HSE predicts that Al at the Ge position (site 2 of 3) in SnGe₃Si₂N₈ in Pm (on 1 of 6 sublattice sites) (remark: doubtful) has a total spin magnetic moment of the cell of 1 μB. WC predicts that I at the S position in Mo₂SSe₂Te in P3m1 (on 1 of 4 sublattice sites) (remark: doubtful) has a total spin magnetic moment of the cell of 0.005 μB and a largest on-site spin moment of 0.002 μB. AM05 predicts that a neutral Ga vacancy defect in InGaAl₂N₄ in P4̄2m (32-atom host supercell) has a total spin magnetic moment of the cell of 3 μB and a largest on-site spin moment of 0.521 μB. r2SCAN+D3(BJ)-ATM predicts that Ga at the Ti position in TiSi₂O₆ in C2 (on 1 of 4 sublattice sites) has a total spin magnetic moment of the cell of 1 μB and a largest on-site spin moment of 0.135 μB. PBEsol+D3(BJ) gives Ge at the Ga position (site 4 of 4) in InGaSe₂ in P3m1 (25% Ge doping) (remark: doubtful) a total spin magnetic moment of the cell of 0.078 μB and a largest on-site spin moment of 0.012 μB. optB88-vdW gives a neutral Si-on-Zn antisite in Sc₂ZnSiO₆ in P2₁/c (40-atom host supercell) a total spin magnetic moment of the cell of 2 μB and a largest on-site spin moment of 0.244 μB. WC gives Ga at the Si position in malayaite (CaSnSiO₅) (on 1 of 4 sublattice sites) a total spin magnetic moment of the cell of 1 μB and a largest on-site spin moment of 0.216 μB. GGA-PBE predicts that a neutral Y vacancy defect in MgY₂Te₄ in P6̄m2 (28-atom host supercell) (remark: doubtful: the moment doesn't fit the electron count, so bands are partly filled on this k-mesh) has a total spin magnetic moment of the cell of 1.275 μB and a largest on-site spin moment of 0.609 μB. GGA-PBEsol gives Mn at the Ti position in L21 TiRu₂Al (on 1 of 8 sublattice sites) a total spin magnetic moment of the cell of 2.038 μB and a largest on-site spin moment of 2.417 μB. r²SCAN predicts that Ge at the Sb position in Na₂AgSb in Cmcm (25% Ge doping) (remark: doubtful: the moment doesn't fit the electron count, so bands are partly filled on this k-mesh) has a total spin magnetic moment of the cell of 0.875 μB and a largest on-site spin moment of 0.200 μB. r²SCAN gives Ge at the N position (next to 3 Zr) in Zr₃Si₃N₈ in R3 (on 1 of 16 sublattice sites) a total spin magnetic moment of the cell of 0.999 μB and a largest on-site spin moment of 0.110 μB. PBE+D3(BJ) predicts that Sb at the Te position in Mo₂S₃Te in P3m1 (on 1 of 4 sublattice sites) (remark: doubtful: the moment doesn't fit the electron count, so bands are partly filled on this k-mesh) has a total spin magnetic moment of the cell of 0.614 μB and a largest on-site spin moment of 0.083 μB.